We ran HSE06 on YRhH₆ (space group R3̄m) and found that its calculated widest gap near the Fermi level is 1.912 eV and its calculated gap between filled and empty levels is 1.912 eV.